We ran DD-PBE0 on HSE06 geometries on the (N(O)–Cu(i)) defect complex in monoclinic HfO2 in P21/c, #14 (charge +1, spin 1/2, on the O site with 3 Hf at a mean 2.08 Å, about C1 symmetry, nucleus: Hf with 6 O at 2.05 to 2.25 Å, 1 N at 2.10 Å and 1 Cu at 2.52 Å, 2.52 Å from the atom with the most spin) (remark: hardly checked against measurements for such a metal; the isotropic part lacks core polarization) and found that its ¹⁷⁷Hf isotropic hyperfine parameter a_iso is -6.90 MHz and its ¹⁷⁷Hf dipolar HFC A_dip (A∥ = A_iso + 2A_dip) is 0.27 MHz. When Co(Hf) in hafnon (HfSiO4) (charge 0, spin 5/2, about Cs symmetry, nucleus: Hf with 8 O at 2.08 to 2.28 Å, 3.84 Å from the atom with the most spin) is calculated with r2SCAN on HSE06 geometries (remark: hardly checked against measurements for such a metal; the isotropic part lacks core polarization), the ¹⁷⁷Hf isotropic hyperfine parameter a_iso is -3.27 MHz and the ¹⁷⁷Hf dipolar HFC A_dip (A∥ = A_iso + 2A_dip) is -0.07 MHz.